First-principles data

crystal	method	result
the gas-phase reaction Al(OtBu)3 + H2O → Al(OH)(OtBu)2 + tBuOH	PBE0-D3(BJ)	absolute value of the TS imaginary frequency 1032 cm-1; r‡(O···H), breaking 1.203 Å; r‡(Al···O), breaking 1.828 Å; length of the incipient O-H bond at the first-order saddle point 1.240 Å; length of the incipient Al-O bond at the first-order saddle point 1.867 Å
gas-phase reaction GaH2(OtBu) → GaH2(OH) + Me2C=CH2	PBE0-D3(BJ)	absolute value of the TS imaginary frequency 1683 cm-1; r‡(C···H), breaking 1.317 Å; r‡(O···C), breaking 2.030 Å; length of the incipient O-H bond at the first-order saddle point 1.313 Å